Task: estimate the PBEsol result for RhSn2 (#225).
Answer: N(E) within ~0.4 eV of EF 0.389 states/eV per atom